Calculated properties

formula & symmetry & system & theory & net spin magnetisation per cell [Bohr magnetons] & maximum site-projected spin moment [Bohr magnetons] \\
\hline
VMgO$_{3}$ & Cmcm & molybdenum atom occupying a magnesium lattice site, dopant: Mo, 16.7% & vdW-DF & 8 & 1.869 \\